formula  system  theory  remark  result
a-In-Ga-O (cation ratio In:Ga = 2:1)  metal with a share of the trapped electrons at an O vacancy holding one H (charge -1; with two electrons trapped on metals)  HSE06 on r²SCAN geometries  such values missed their lab check, which had only other elements; a learned potential made the glass; some sites may ionize in a larger cell; most sites are probably less stable than at charge +1  mean magnitude of the ¹¹⁵In quadrupolar coupling constant C_Q over 5 sites where that atom is In 322 MHz; ¹¹⁵In quadrupole coupling e²qQ/h (C_Q), smallest magnitude among 5 sites occupied by In 147 MHz; magnitude of the ¹¹⁵In NQCC C_Q, highest of 5 In-occupied sites 461 MHz; ¹¹⁵In C_Q magnitude std. dev. (1σ, 5 In sites) 115 MHz
a-InGaZnO (In:Ga:Zn = 4:2:3)  nearest metal to an H on metal at an O vacancy holding two H (charge +2)  LAK on r²SCAN geometries  such values missed their lab check, which had only other elements; a learned potential made the glass  mean magnitude of the ¹¹⁵In quadrupolar coupling constant C_Q over 4 sites where that atom is In 263 MHz; ¹¹⁵In quadrupole coupling e²qQ/h (C_Q), smallest magnitude among 4 sites occupied by In 191 MHz; magnitude of the ¹¹⁵In NQCC C_Q, highest of 4 In-occupied sites 343 MHz; ¹¹⁵In C_Q magnitude std. dev. (1σ, 4 In sites) 71 MHz
amorphous InGaZnO4 (cooled at 3 K/ps)  nearest metal to an H on metal at an O vacancy holding one H (charge -1; with two electrons trapped on metals)  r²SCAN  such values missed their lab check, which had only other elements; a learned potential made the glass; most sites may ionize in a larger cell; most sites are probably less stable than at charge +1  mean magnitude of the ¹¹⁵In quadrupolar coupling constant C_Q over 5 sites where that atom is In 266 MHz; ¹¹⁵In quadrupole coupling e²qQ/h (C_Q), smallest magnitude among 5 sites occupied by In 169 MHz; magnitude of the ¹¹⁵In NQCC C_Q, highest of 5 In-occupied sites 326 MHz; ¹¹⁵In C_Q magnitude std. dev. (1σ, 5 In sites) 64 MHz
a-InGaZnO (In:Ga:Zn = 10:1:1)  nearest metal to an H on metal at interstitial H (charge -1)  r²SCAN  such values missed their lab check, which had only other elements; a learned potential made the glass; some sites include a lasting rearrangement of the glass; most sites probably have a lower form  mean magnitude of the ¹¹⁵In quadrupolar coupling constant C_Q over 14 sites where that atom is In 255 MHz; ¹¹⁵In quadrupole coupling e²qQ/h (C_Q), smallest magnitude among 14 sites occupied by In 179 MHz; magnitude of the ¹¹⁵In NQCC C_Q, highest of 14 In-occupied sites 384 MHz; ¹¹⁵In C_Q magnitude std. dev. (1σ, 14 In sites) 61 MHz; size of the quadrupole coupling C_Q of ¹¹⁵In (mean over the 4 sites where it's bonded to 4 O and 1 H) 290 MHz; size of the quadrupole coupling C_Q of ¹¹⁵In (mean over the 10 sites where it's bonded to 5 O and 1 H) 241 MHz
a-In-Zn-O (cation ratio In:Zn = 1:1)  metal with a share of the trapped electrons at interstitial H (charge -1; with two electrons trapped on metals)  HSE06 on r²SCAN geometries  such values missed their lab check, which had only other elements; a learned potential made the glass; most sites may ionize in a larger cell; some sites aren't minima in HSE06; most sites include a lasting rearrangement of the glass; most sites are probably less stable than at charge +1  absolute value of C_Q(¹¹⁵In), averaged over the 5 sites with 5-fold oxygen coordination 225 MHz
amorphous In-Ga-Zn oxide (In:Ga:Zn = 3:1:2)  metal with a share of the trapped electrons at an O vacancy holding one H (charge -1; with two electrons trapped on metals)  LAK on r²SCAN geometries  such values missed their lab check, which had only other elements; a learned potential made the glass; most sites may ionize in a larger cell; some sites include a lasting rearrangement of the glass; most sites are probably less stable than at charge +1  mean magnitude of the ¹¹⁵In quadrupolar coupling constant C_Q over 16 sites where that atom is In 264 MHz; ¹¹⁵In quadrupole coupling e²qQ/h (C_Q), smallest magnitude among 16 sites occupied by In 87 MHz; magnitude of the ¹¹⁵In NQCC C_Q, highest of 16 In-occupied sites 419 MHz; ¹¹⁵In C_Q magnitude std. dev. (1σ, 16 In sites) 97 MHz; absolute value of C_Q(¹¹⁵In), averaged over the 6 sites with 3-fold oxygen coordination 327 MHz; absolute value of C_Q(¹¹⁵In), averaged over the 4 sites with 4-fold oxygen coordination 269 MHz
a-InGaZnO (In:Ga:Zn = 5:1:3)  metal with a share of the trapped electrons at an O vacancy (charge 0)  HSE06 on r²SCAN geometries  such values missed their lab check, which had only other elements; a learned potential made the glass; some sites may ionize in a larger cell; some sites aren't minima in HSE06  mean magnitude of the ¹¹⁵In quadrupolar coupling constant C_Q over 16 sites where that atom is In 226 MHz; ¹¹⁵In quadrupole coupling e²qQ/h (C_Q), smallest magnitude among 16 sites occupied by In 92 MHz; magnitude of the ¹¹⁵In NQCC C_Q, highest of 16 In-occupied sites 403 MHz; ¹¹⁵In C_Q magnitude std. dev. (1σ, 16 In sites) 86 MHz; absolute value of C_Q(¹¹⁵In), averaged over the 4 sites with 3-fold oxygen coordination 279 MHz; absolute value of C_Q(¹¹⁵In), averaged over the 6 sites with 4-fold oxygen coordination 230 MHz
a-InGaZnO (In:Ga:Zn = 1:1:4)  metal with a share of the trapped electrons at interstitial H (charge -1; with two electrons trapped on metals)  HSE06 on r²SCAN geometries  such values missed their lab check, which had only other elements; a learned potential made the glass; some sites may ionize in a larger cell; some sites aren't minima in HSE06; some sites include a lasting rearrangement of the glass; most sites are probably less stable than at charge +1  mean magnitude of the ¹¹⁵In quadrupolar coupling constant C_Q over 16 sites where that atom is In 323 MHz; ¹¹⁵In quadrupole coupling e²qQ/h (C_Q), smallest magnitude among 16 sites occupied by In 174 MHz; magnitude of the ¹¹⁵In NQCC C_Q, highest of 16 In-occupied sites 500 MHz; ¹¹⁵In C_Q magnitude std. dev. (1σ, 16 In sites) 106 MHz; absolute value of C_Q(¹¹⁵In), averaged over the 8 sites with 3-fold oxygen coordination 352 MHz; absolute value of C_Q(¹¹⁵In), averaged over the 7 sites with 4-fold oxygen coordination 304 MHz
a-InGaZnO (In:Ga:Zn = 1:1:2)  nearest metal to an H on metal at an O vacancy holding two H (charge 0)  r²SCAN  such values missed their lab check, which had only other elements; a learned potential made the glass; some sites include a lasting rearrangement of the glass  mean magnitude of the ¹¹⁵In quadrupolar coupling constant C_Q over 5 sites where that atom is In 321 MHz; ¹¹⁵In quadrupole coupling e²qQ/h (C_Q), smallest magnitude among 5 sites occupied by In 193 MHz; magnitude of the ¹¹⁵In NQCC C_Q, highest of 5 In-occupied sites 447 MHz; ¹¹⁵In C_Q magnitude std. dev. (1σ, 5 In sites) 94 MHz
amorphous In-Zn oxide (In:Zn = 1:2)  metal with a share of the trapped electrons at interstitial H (charge -1; with two electrons trapped on metals)  HSE06 on r²SCAN geometries  such values missed their lab check, which had only other elements; a learned potential made the glass; most sites may ionize in a larger cell; some sites include a lasting rearrangement of the glass; most sites are probably less stable than at charge +1  mean magnitude of the ¹¹⁵In quadrupolar coupling constant C_Q over 9 sites where that atom is In 314 MHz; ¹¹⁵In quadrupole coupling e²qQ/h (C_Q), smallest magnitude among 9 sites occupied by In 223 MHz; magnitude of the ¹¹⁵In NQCC C_Q, highest of 9 In-occupied sites 527 MHz; ¹¹⁵In C_Q magnitude std. dev. (1σ, 9 In sites) 103 MHz
a-InGaZnO (In:Ga:Zn = 2:1:3)  metal with a share of the trapped electrons at interstitial H (charge -1; with two electrons trapped on metals)  LAK on r²SCAN geometries  such values missed their lab check, which had only other elements; a learned potential made the glass; some sites may ionize in a larger cell; most sites include a lasting rearrangement of the glass; most sites are probably less stable than at charge +1  mean magnitude of the ¹¹⁵In quadrupolar coupling constant C_Q over 6 sites where that atom is In 291 MHz; ¹¹⁵In quadrupole coupling e²qQ/h (C_Q), smallest magnitude among 6 sites occupied by In 172 MHz; magnitude of the ¹¹⁵In NQCC C_Q, highest of 6 In-occupied sites 388 MHz; ¹¹⁵In C_Q magnitude std. dev. (1σ, 6 In sites) 78 MHz
amorphous In-Ga-Zn oxide (In:Ga:Zn = 3:2:1)  metal atom (of those within 4 Å) whose 1s level changes most at an O vacancy (charge +2)  r²SCAN  such values missed their lab check, which had only other elements; a learned potential made the glass  mean magnitude of the ¹¹⁵In quadrupolar coupling constant C_Q over 4 sites where that atom is In 273 MHz; ¹¹⁵In quadrupole coupling e²qQ/h (C_Q), smallest magnitude among 4 sites occupied by In 191 MHz; magnitude of the ¹¹⁵In NQCC C_Q, highest of 4 In-occupied sites 330 MHz; ¹¹⁵In C_Q magnitude std. dev. (1σ, 4 In sites) 62 MHz
a-In-Ga-O (cation ratio In:Ga = 1:1)  metal with a share of the trapped electrons at an O vacancy (charge 0)  HSE06 on r²SCAN geometries  such values missed their lab check, which had only other elements; a learned potential made the glass; some sites may ionize in a larger cell; some sites aren't minima in HSE06; some sites include a lasting rearrangement of the glass  mean magnitude of the ¹¹⁵In quadrupolar coupling constant C_Q over 17 sites where that atom is In 307 MHz; ¹¹⁵In quadrupole coupling e²qQ/h (C_Q), smallest magnitude among 17 sites occupied by In 172 MHz; magnitude of the ¹¹⁵In NQCC C_Q, highest of 17 In-occupied sites 432 MHz; ¹¹⁵In C_Q magnitude std. dev. (1σ, 17 In sites) 69 MHz; absolute value of C_Q(¹¹⁵In), averaged over the 12 sites with 4-fold oxygen coordination 306 MHz; absolute value of C_Q(¹¹⁵In), averaged over the 3 sites with 5-fold oxygen coordination 289 MHz
a-InGaZnO (In:Ga:Zn = 3:1:1)  nearest metal to an H on metal at an O vacancy holding one H (charge +1)  r²SCAN  such values missed their lab check, which had only other elements; a learned potential made the glass; some sites include a lasting rearrangement of the glass  mean magnitude of the ¹¹⁵In quadrupolar coupling constant C_Q over 5 sites where that atom is In 223 MHz; ¹¹⁵In quadrupole coupling e²qQ/h (C_Q), smallest magnitude among 5 sites occupied by In 118 MHz; magnitude of the ¹¹⁵In NQCC C_Q, highest of 5 In-occupied sites 360 MHz; ¹¹⁵In C_Q magnitude std. dev. (1σ, 5 In sites) 115 MHz
a-In-Ga-O (cation ratio In:Ga = 1:2)  metal with a share of the trapped electrons at an O vacancy (charge 0)  HSE06 on r²SCAN geometries  such values missed their lab check, which had only other elements; a learned potential made the glass; some sites include a lasting rearrangement of the glass  mean magnitude of the ¹¹⁵In quadrupolar coupling constant C_Q over 8 sites where that atom is In 345 MHz; ¹¹⁵In quadrupole coupling e²qQ/h (C_Q), smallest magnitude among 8 sites occupied by In 111 MHz; magnitude of the ¹¹⁵In NQCC C_Q, highest of 8 In-occupied sites 523 MHz; ¹¹⁵In C_Q magnitude std. dev. (1σ, 8 In sites) 134 MHz; absolute value of C_Q(¹¹⁵In), averaged over the 3 sites with 3-fold oxygen coordination 430 MHz; absolute value of C_Q(¹¹⁵In), averaged over the 4 sites with 4-fold oxygen coordination 298 MHz
amorphous In$_{2}$O$_{3}$ (a-In$_{2}$O$_{3}$)  metal with a share of the trapped electrons at interstitial H (charge -1; with two electrons trapped on metals)  LAK on r²SCAN geometries  such values missed their lab check, which had only other elements; a learned potential made the glass; most sites may ionize in a larger cell; some sites aren't minima in HSE06; most sites include a lasting rearrangement of the glass; most sites are probably less stable than at charge +1  mean magnitude of the ¹¹⁵In quadrupolar coupling constant C_Q over 29 sites where that atom is In 228 MHz; ¹¹⁵In quadrupole coupling e²qQ/h (C_Q), smallest magnitude among 29 sites occupied by In 59 MHz; magnitude of the ¹¹⁵In NQCC C_Q, highest of 29 In-occupied sites 364 MHz; ¹¹⁵In C_Q magnitude std. dev. (1σ, 29 In sites) 78 MHz; absolute value of C_Q(¹¹⁵In), averaged over the 4 sites with 3-fold oxygen coordination 250 MHz; absolute value of C_Q(¹¹⁵In), averaged over the 20 sites with 4-fold oxygen coordination 238 MHz
a-InGaZnO (In:Ga:Zn = 1:2:1)  metal with a share of the trapped electrons at interstitial H (charge -1; with two electrons trapped on metals)  LAK on r²SCAN geometries  such values missed their lab check, which had only other elements; a learned potential made the glass; some sites may ionize in a larger cell; most sites include a lasting rearrangement of the glass; most sites are probably less stable than at charge +1  mean magnitude of the ¹¹⁵In quadrupolar coupling constant C_Q over 14 sites where that atom is In 337 MHz; ¹¹⁵In quadrupole coupling e²qQ/h (C_Q), smallest magnitude among 14 sites occupied by In 214 MHz; magnitude of the ¹¹⁵In NQCC C_Q, highest of 14 In-occupied sites 460 MHz; ¹¹⁵In C_Q magnitude std. dev. (1σ, 14 In sites) 70 MHz; absolute value of C_Q(¹¹⁵In), averaged over the 5 sites with 3-fold oxygen coordination 379 MHz; absolute value of C_Q(¹¹⁵In), averaged over the 7 sites with 4-fold oxygen coordination 317 MHz
a-InGaZnO (In:Ga:Zn = 2:1:2)  metal with a share of the trapped electrons at an O vacancy holding one H (charge -1; with two electrons trapped on metals)  r²SCAN  such values missed their lab check, which had only other elements; a learned potential made the glass; some sites may ionize in a larger cell; some sites aren't minima in HSE06; some sites include a lasting rearrangement of the glass; most sites are probably less stable than at charge +1  mean magnitude of the ¹¹⁵In quadrupolar coupling constant C_Q over 10 sites where that atom is In 250 MHz; ¹¹⁵In quadrupole coupling e²qQ/h (C_Q), smallest magnitude among 10 sites occupied by In 161 MHz; magnitude of the ¹¹⁵In NQCC C_Q, highest of 10 In-occupied sites 395 MHz; ¹¹⁵In C_Q magnitude std. dev. (1σ, 10 In sites) 75 MHz
a-InGaZnO (In:Ga:Zn = 2:2:1)  metal with a share of the trapped electrons at interstitial H (charge -1; with two electrons trapped on metals)  r²SCAN  such values missed their lab check, which had only other elements; a learned potential made the glass; some sites may ionize in a larger cell; some sites aren't minima in HSE06; some sites include a lasting rearrangement of the glass; most sites are probably less stable than at charge +1  absolute value of C_Q(¹¹⁵In), averaged over the 11 sites with 5-fold oxygen coordination 219 MHz
a-InGaZnO (In:Ga:Zn = 5:1:6)  metal with a share of the trapped electrons at an O vacancy (charge 0)  LAK on r²SCAN geometries  such values missed their lab check, which had only other elements; a learned potential made the glass; some sites may ionize in a larger cell; some sites include a lasting rearrangement of the glass  mean magnitude of the ¹¹⁵In quadrupolar coupling constant C_Q over 15 sites where that atom is In 250 MHz; ¹¹⁵In quadrupole coupling e²qQ/h (C_Q), smallest magnitude among 15 sites occupied by In 90 MHz; magnitude of the ¹¹⁵In NQCC C_Q, highest of 15 In-occupied sites 355 MHz; ¹¹⁵In C_Q magnitude std. dev. (1σ, 15 In sites) 73 MHz; absolute value of C_Q(¹¹⁵In), averaged over the 8 sites with 3-fold oxygen coordination 255 MHz; absolute value of C_Q(¹¹⁵In), averaged over the 6 sites with 4-fold oxygen coordination 239 MHz